α-cristobalite SiO2(101) with 4.9 single silanols per nm², reaction O-Pd(acac)* + HCOOH → O-Pd(O2CH)* + Hacac (co-reactant's ligand exchange; following O-H* + Pd(acac)2 → O-Pd(acac)* + Hacac; the grafted Pd is bonded to one O and one OH of the surface), 1.63 nm² cell / HSE06-D3(BJ)//r²SCAN+rVV10 / computed HOMO–LUMO gap of the thin slab before reaction (including surface states) 4.13 eV / highest occupied level of the slab relative to the vacuum level before the reaction -6.68 eV / slab LUMO energy relative to vacuum before the reaction step -2.55 eV / computed E_LUMO − E_HOMO of the thin slab in the TS configuration (surface states counted) 3.41 eV